Simulation summary

film of pyrite-type PdSb2(100) on olivine-type Ca2GeO4(101) by r2SCAN+rVV10 (remark: this method failed a lab check: work of separation) -> W_sep 0.83 J m-2
cubic CuBr(110)/tetragonal Ga2AsP(100) [zincblende (110)] heterointerface by r2SCAN+rVV10 (remark: not checked against measurements) -> VBO (CuBr relative to Ga2AsP) 0.29 eV, CBO (CuBr relative to Ga2AsP) -0.24 eV